We ran HSE06 on a gallium vacancy defect complexed with an indium-on-gallium substitution (Vac_Ga–In_Ga) in α-GaN (charge -1, spin 1, about Cs symmetry, nucleus: Ga with 4 N at 1.85 to 1.98 Å, 3.3 Å from the atom with the most spin, mean of 2 alike) (remark: the isotropic part lacks core polarization) and found that its A_iso(⁶⁹Ga) is -7.13 MHz and its dipolar hyperfine coupling T(⁶⁹Ga) (A∥ = A_iso + 2T) is 0.33 MHz.